Simulation summary

We ran r2SCAN meta-GGA on CoV3Hf2 (R-3m, #166) and found that its ρ(300 K) is 35.0 μΩ·cm. We ran r2SCAN meta-GGA on ordered W0.75Mo0.25 (Fm-3m, #225) and found that its ρ(300 K) is 5.9 μΩ·cm. When Mg5In2 (Ibam) is calculated with r2SCAN meta-GGA, the ρ(300 K) is 15.0 μΩ·cm. When Rh2SrGe2 (I4/mmm, #139) is calculated with r2SCAN meta-GGA, the ρ(300 K) is 15.0 μΩ·cm. We ran r2SCAN meta-GGA on InCuSm (P-62m, #189) and found that its ρ(300 K) is 38.0 μΩ·cm. When Cu2Co3Ho (P6/mmm, #191) is calculated with GGA-PBEsol, the ρ(300 K) is 31.0 μΩ·cm. When Mg12Sr (I4/mmm, #139) is calculated with r2SCAN meta-GGA, the ρ(300 K) is 13.0 μΩ·cm. When CuHfGe (I4/mmm, #139) is calculated with PBEsol + spin-orbit coupling, the ρ(300 K) is 12.0 μΩ·cm.